Calculated properties

Si(001)-(2×1):H at an in-plane strain of +3.0%, reaction SiH4(g) + H* → SiH3* + H2(g) (exchange with a surface group; the molecule's Si atom gives one of its own H atoms to the leaving group, and takes the surface's) at a surface Si atom, lateral cell area of 2.51 nm² | HSE06-D3(BJ)//r2SCAN+rVV10 (remark: not checked against measurements) | surface reaction barrier from the adsorbed reactant, E_act: 2.33 eV | ETS relative to separated reactants: 2.02 eV | reverse activation energy from the adsorbed products: 2.31 eV | overall activation energy, largest rise from any state to a later one, with desorption included: 2.33 eV
amorphous SiO2 with 4.1 OH per nm², reaction imidazole → N2C3H3* + H* (by N-H scission, opening one of the surface's Si-O bonds), 1.45 nm² cell | ωB97M-V//r2SCAN+rVV10 (remark: r2SCAN+rVV10 missed its lab check on barriers; one patch of a glass that a learned potential made; the slab has a lower form) | ETS − EIS, with the adsorbed state as initial state (IS): 2.30 eV | ETS relative to the separated reactants: 1.04 eV
bare Co(0001) slab, reaction Zr(NMe2)4 → Zr(NMe2)3* + NMe2* (Zr(NMe2)4 = tetrakis(dimethylamido)zirconium), slab cell with a surface area of 0.84 nm² | RPBE//r2SCAN+rVV10 (remark: r2SCAN+rVV10 missed its lab check on barriers; crowded by its periodic images) | ETS − EIS, with the adsorbed state as initial state (IS): 0.52 eV | ETS relative to the separated reactants: 1.27 eV
B- and P-doped silica glass with B:P:Si = 3:2:14 (simulated as Si28B6P4O75), reaction P=O + NH3 → P(NH2)-OH of one molecule with one P=O bond, mean value for 3 representative bonds | r2SCAN+rVV10 (remark: barely checked against measurements; the glass is a bond-switching model; probably about 0.2 eV too low, to judge by coupled cluster on molecules; at some sites it includes the molecule's move from another atom, where it may react more easily) | transition-state energy above the molecule's lowest state beside the bond: 1.45 eV
2×1 reconstruction of the Si0.5Ge0.5 (100) surface terminated with one hydrogen per dimerized atom, reaction SiH4 → SiH3* + H* (opening one of the surface's Si-Ge bonds), slab cell with a surface area of 1.22 nm² | HSE06-D3(BJ)//r2SCAN+rVV10 (remark: r2SCAN+rVV10 missed its lab check on barriers; one random arrangement of the alloy) | ETS − EIS, with the adsorbed state as initial state (IS): 2.12 eV | ETS relative to the separated reactants: 1.80 eV
hydrogen-covered silicon (001) 2×1 surface, reaction H* + H* → H2(g) (recombinative desorption) at neighbouring atoms of two dimers in one row (Si-H and C-H), lateral cell area of 2.36 nm² | r2SCAN+rVV10 (remark: this method missed its lab check on barriers) | activation energy barrier (Ea): 3.15 eV | reverse activation energy from the adsorbed products: 0.46 eV
β-Si3N4(0001) with 6.0 NH2 and 6.0 NH per nm², reaction N-H* + N-SiH2(NEt2)* → (N)2SiH2* + HNEt2 (later ligand exchange; following N-H* + SiH2(NEt2)2 → N-SiH2(NEt2)* + HNEt2; the grafted Si is bonded to one NH of the surface), 1.50 nm² cell | r2SCAN+rVV10 (remark: this method missed its lab check on barriers) | activation energy barrier (Ea): 1.90 eV | reverse activation energy from the adsorbed products: 1.60 eV
hydroxylated α-Al2O3(0001) with 15.3 bridging OH/nm², reaction O-H* + RuCp2 → O-Ru(C5H5)* + CpH (first ligand exchange), lateral cell area of 1.37 nm² | rev-vdW-DF2//r2SCAN+rVV10 (remark: r2SCAN+rVV10 missed its lab check on barriers; a lower path may exist) | surface reaction barrier from the adsorbed reactant, E_act: 3.34 eV | ETS relative to separated reactants: 2.64 eV | reverse activation energy from the adsorbed products: 0.12 eV